Simulation summary

Compound  Symmetry  System  Method  Rigidity modulus [GPa]  E [GPa]  experimental value
Ga2Y3  P4/mbm  -  r2SCAN  40  100  -
NiSr2O4  Pbam  -  r2SCAN  57  144  -
TiHf6ScN10  Cm  -  r2SCAN  142  359  -
Sr3Zr2O5S2  Cmc21  -  r2SCAN  63  155  -
CuPtAs4  P21/c  -  r2SCAN  58  148  -
Ti4CoGa  P4/mcc  no spin  r2SCAN  25.1  70.8  -
H4O10USe2  P21/c  -  r2SCAN+D4  11  28  -
Ba2Fe2GeO7  P21  -  r2SCAN+U  34  90  -
Ce2HfO5  Pnma  -  r2SCAN  57  147  -
AcKS2  R-3m  -  r2SCAN  22  56  -
K3AgSn2O6  P21  -  r2SCAN  19  49  -
La3NaSiSe3  I4132  -  r2SCAN  31  77  -
Ga2CaSb2  R-3m  -  r2SCAN+rVV10  31  78  -
Cr4ZrN5  R-3m  -  r2SCAN  176  431  -
tantalum pentoxide  Pnma  -  r2SCAN  49  119  Ta2O5 (phase not stated): shear modulus = 58 GPa (effective C44 of textured sputtered film, surface acoustic waves), Young's modulus = 140 GPa (deposited film)
Ti2SiN  P63/mmc  -  r2SCAN  123  305  -